Q: What does DFT-HSE06 give for Ta on Hf's site next to Zr on Hf's site in HfO2 (Pca21) (charge 0, spin 1/2, about C1 symmetry, nucleus: Hf with 7 O at 2.04 to 2.25 Å, 3.52 Å from the atom with the most spin) (remark: the electron may be partly the host's own)?
A: The spin density integrated over the atom's Voronoi cell is 0.002 electrons and the d-projected spin magnetization within the atom's PAW sphere is 0.001 electrons.

Task: estimate the PBEsol on HSE06 geometries result for the Al–H complex (Al_Y–H_i) in C-type O3Y2 (charge 0, spin 1/2, on the Y site with 6 O at a mean 2.28 Å, about C1 symmetry, nucleus: Al with 4 O at 1.85 to 1.89 Å, part of the defect, 4.0 Å from the atom with the most spin) (remark: this charge is never the stable one; the isotropic part lacks core polarization).
Answer: ²⁷Al Fermi contact coupling A_iso -0.39 MHz and axial part b of the aluminum-27 hyperfine interaction (A∥ = A_iso + 2b) 0.32 MHz